Computed values

We ran HSE06 on Mn migration by the interstitial mechanism in rutile SnO2 [P42/mnm] (path: the lowest for long-range travel along one line, charge +2) (remark: the supercell may bias an open shell's anisotropy; not checked against measurements) and found that its lowest principal value of the migration dipole tensor, P_saddle − ⟨P_ground⟩ with the ground state averaged over its orientations (positive when it dilates the lattice) is 0.6 eV, its middle eigenvalue of ΔP = P_saddle − ⟨P_ground state⟩, with ⟨ ⟩ the average over orientations (positive for lattice expansion) is 0.6 eV and its max. principal value of the migration dipole tensor, transition state minus orientational average of the ground state (> 0 for expansion) is 1.0 eV.
When Ge migration by the interstitial mechanism in cubic Sc2O3 [Ia-3] (path: the lowest for long-range travel, charge 0) is calculated with r2SCAN (remark: not checked against measurements), the lowest principal value of the migration dipole tensor, P_saddle − ⟨P_ground⟩ with the ground state averaged over its orientations (positive when it dilates the lattice) is -3.6 eV, the middle eigenvalue of ΔP = P_saddle − ⟨P_ground state⟩, with ⟨ ⟩ the average over orientations (positive for lattice expansion) is 6.8 eV and the max. principal value of the migration dipole tensor, transition state minus orientational average of the ground state (> 0 for expansion) is 13.9 eV.
When Sb migration by the interstitial mechanism in theta-Al2O3 [C2/m] (path: the lowest for long-range travel along one line, charge -1) is calculated with PBEsol (remark: not checked against measurements), the lowest principal value of the migration dipole tensor, P_saddle − ⟨P_ground⟩ with the ground state averaged over its orientations (positive when it dilates the lattice) is -3.6 eV, the middle eigenvalue of ΔP = P_saddle − ⟨P_ground state⟩, with ⟨ ⟩ the average over orientations (positive for lattice expansion) is 3.5 eV and the max. principal value of the migration dipole tensor, transition state minus orientational average of the ground state (> 0 for expansion) is 12.3 eV.
We ran r2SCAN on diffusion of tantalum-site tin via tantalum vacancies in WC-type TaN (path: the lowest for long-range travel) (remark: a rival form or path lies close; not checked against measurements) and found that its lowest principal value of the migration dipole tensor, P_saddle − ⟨P_ground⟩ with the ground state averaged over its orientations (positive when it dilates the lattice) is -2.6 eV, its middle eigenvalue of ΔP = P_saddle − ⟨P_ground state⟩, with ⟨ ⟩ the average over orientations (positive for lattice expansion) is 3.9 eV and its max. principal value of the migration dipole tensor, transition state minus orientational average of the ground state (> 0 for expansion) is 15.9 eV.
We ran r2SCAN on Ga migration by the vacancy mechanism in zinc-blende ZnS [F-43m] (path: the lowest for long-range travel, on Zn's site, paired with a vacancy of Zn, charge -1) (remark: not checked against measurements) and found that its lowest principal value of the migration dipole tensor, P_saddle − ⟨P_ground⟩ with the ground state averaged over its orientations (positive when it dilates the lattice) is -5.8 eV, its middle eigenvalue of ΔP = P_saddle − ⟨P_ground state⟩, with ⟨ ⟩ the average over orientations (positive for lattice expansion) is -3.2 eV and its max. principal value of the migration dipole tensor, transition state minus orientational average of the ground state (> 0 for expansion) is 2.4 eV.
We ran PBEsol on diffusion of oxygen-site sulfur via oxygen vacancies in cubic Y2O3 (path: the lowest for long-range travel, charge +2) (remark: a rival form or path lies close; not checked against measurements) and found that its lowest principal value of the migration dipole tensor, P_saddle − ⟨P_ground⟩ with the ground state averaged over its orientations (positive when it dilates the lattice) is -8.4 eV, its middle eigenvalue of ΔP = P_saddle − ⟨P_ground state⟩, with ⟨ ⟩ the average over orientations (positive for lattice expansion) is 7.2 eV and its max. principal value of the migration dipole tensor, transition state minus orientational average of the ground state (> 0 for expansion) is 10.7 eV.
When platinum diffusing interstitially in cubic BAs [F-43m] (path: the lowest for long-range travel, charge 0) is calculated with r2SCAN (remark: not checked against measurements), the lowest principal value of the migration dipole tensor, P_saddle − ⟨P_ground⟩ with the ground state averaged over its orientations (positive when it dilates the lattice) is -7.3 eV, the middle eigenvalue of ΔP = P_saddle − ⟨P_ground state⟩, with ⟨ ⟩ the average over orientations (positive for lattice expansion) is 10.4 eV and the max. principal value of the migration dipole tensor, transition state minus orientational average of the ground state (> 0 for expansion) is 13.5 eV.